First-principles data

1. gas-phase reaction ZnF2 + H2O → ZnF(OH) + HF: PBE0-D3(BJ) magnitude of the imaginary vibrational frequency at the first-order saddle point 464 cm-1, r‡(O···H), breaking 1.248 Å, r‡(Zn···F), breaking 2.065 Å, internuclear distance of the partially formed F-H bond in the activated complex 1.119 Å, internuclear distance of the partially formed Zn-O bond in the activated complex 1.880 Å
2. gas-phase reaction LaEt3 + H2O → LaEt2(OH) + C2H6: PBE0-D3(BJ) magnitude of the imaginary vibrational frequency at the first-order saddle point 246 cm-1, r‡(O···H), breaking 1.086 Å, r‡(La···C), breaking 2.586 Å, internuclear distance of the partially formed C-H bond in the activated complex 1.656 Å, internuclear distance of the partially formed La-O bond in the activated complex 2.510 Å
3. the gas-phase reaction SiCl3OCH(CH3)2 → CH3CHCH2 + SiCl3OH: PBE0-D3(BJ) abs(ν_imag) at the TS 1149 cm-1, d(C–H) at the transition state for the bond being cleaved 1.224 Å, d(C–O) at the transition state for the bond being cleaved 2.225 Å, oxygen-hydrogen distance in the activated complex (bond being formed) 1.508 Å
4. gas-phase reaction ZnH(hmds) → Zn + SiMe3(NHSiMe3), hmds: bis(trimethylsilyl)amido: PBE0-D3(BJ) magnitude of the imaginary vibrational frequency at the first-order saddle point 1092 cm-1, r‡(Zn···H), breaking 1.626 Å, r‡(Zn···N), breaking 2.031 Å, internuclear distance of the partially formed N-H bond in the activated complex 1.766 Å
5. the gas-phase reaction AlH2Ph → AlH + C6H6: PBE0-D3(BJ) magnitude of the imaginary vibrational frequency at the first-order saddle point 1236 cm-1, r‡(Al···H), breaking 1.611 Å, r‡(Al···C), breaking 2.110 Å, internuclear distance of the partially formed C-H bond in the activated complex 1.624 Å
6. gas-phase reaction CrO2Cl2 + H2O → CrO2Cl(OH) + HCl: PBE0-D3(BJ) magnitude of the imaginary vibrational frequency at the first-order saddle point 732 cm-1, r‡(O···H), breaking 1.193 Å, r‡(Cr···Cl), breaking 2.786 Å, internuclear distance of the partially formed Cl-H bond in the activated complex 1.534 Å, internuclear distance of the partially formed Cr-O bond in the activated complex 1.883 Å
7. the gas-phase reaction InMe2(nBu) → InHMe2 + C4H8, C4H8: 1-butene: PBE0-D3(BJ) magnitude of the imaginary vibrational frequency at the first-order saddle point 814 cm-1, r‡(C···H), breaking 1.708 Å, r‡(In···C), breaking 2.372 Å, internuclear distance of the partially formed In-H bond in the activated complex 1.869 Å
8. the gas-phase reaction SiH3(nPr) → SiH2 + C3H8: PBE0-D3(BJ) magnitude of the imaginary vibrational frequency at the first-order saddle point 1193 cm-1, r‡(Si···H), breaking 1.501 Å, r‡(Si···C), breaking 2.262 Å, internuclear distance of the partially formed C-H bond in the activated complex 1.551 Å
9. gas-phase reaction TaCl4(NHMe) → TaHCl4 + HN=CH2: PBE0-D3(BJ) magnitude of the imaginary vibrational frequency at the first-order saddle point 332 cm-1, r‡(C···H), breaking 1.996 Å, r‡(Ta···N), breaking 2.277 Å, internuclear distance of the partially formed Ta-H bond in the activated complex 1.804 Å
10. the gas-phase reaction AlMe3 + H2S → AlMe2(SH) + CH4: PBE0-D3(BJ) magnitude of the imaginary vibrational frequency at the first-order saddle point 910 cm-1, r‡(S···H), breaking 1.560 Å, r‡(Al···C), breaking 2.088 Å, internuclear distance of the partially formed C-H bond in the activated complex 1.584 Å, internuclear distance of the partially formed Al-S bond in the activated complex 2.451 Å
11. the gas-phase reaction PH2(NMe2) → PH + HNMe2: PBE0-D3(BJ) magnitude of the imaginary vibrational frequency at the first-order saddle point 1524 cm-1, r‡(P···H), breaking 1.576 Å, r‡(P···N), breaking 1.893 Å, internuclear distance of the partially formed N-H bond in the activated complex 1.316 Å
12. gas-phase reaction AlMe2(OiPr) + NH3 → AlMe2(NH2) + iPrOH: PBE0-D3(BJ) magnitude of the imaginary vibrational frequency at the first-order saddle point 918 cm-1, r‡(N···H), breaking 1.404 Å, r‡(Al···O), breaking 1.911 Å, internuclear distance of the partially formed O-H bond in the activated complex 1.145 Å, internuclear distance of the partially formed Al-N bond in the activated complex 1.922 Å